{"formula": "ZrPtSn", "sg": "F-43m", "case": "helium at an interstitial site (He_{i})", "xc": "DFT-r2SCAN", "M_tot(host cell + one He atom) − M_tot(host cell) [Bohr magnetons]": 0.00}